ordered PtNiGe₀.₅Si₁.₅ in Pm, #6 (+2% biaxial strain in the (010) plane, other dimensions held) was studied in LDA, where its D(E) averaged from about 0.2 eV below to about 0.2 eV above EF equals 0.365 states/eV per atom.